DFT results

According to DFT (r2SCAN), Sb-121 Mossbauer data on V₆SnSb [Pm-3] has a Sb Mössbauer isomer shift with respect to InSb of 3.47 mm/s and a Sb Mössbauer quadrupole coupling constant e²qQ of 0.00 mm/s.
At the DFT (r2SCAN) level, HfTiZnGa [I-4m2] shows a rigidity modulus of 62.3 GPa, a Young modulus of 159 GPa, a ν of 0.28, a ρ of 9.00 g/cm³, a bulk modulus B of 119 GPa and a universal anisotropy index A^U of 0.96.
At the DFT (r2SCAN) level, Mg₂NiAu₄ [I4/mmm] shows a 3d-projected local density of states at the Fermi level per eV per nickel atom of 0.66 and a 5d-projected local density of states at the Fermi level per eV per gold atom of 0.084.
According to DFT (r2SCAN), RbBe₂RhF₈ [R-3m] has a distance to the convex hull of 80 meV per atom, a cohesive energy of 4.55 eV/atom and a ρ of 3.26 g/cm³.